First-principles data

Task: estimate the MS-B86bl result for Au substituting for Zn in Ti2ZnSb3 (P-4m2) (1 in 4) (remark: doubtful: it includes the strain energy of another functional's geometry).
Answer: substitutional energy -0.11 eV

Q: What does HSE06 give for the (110) surface of ZnRhSc2 (#225) (4.6 Å film)?
A: The mean density of states in a window of roughly ±0.2 eV centred on EF is 0.794 states/eV per atom.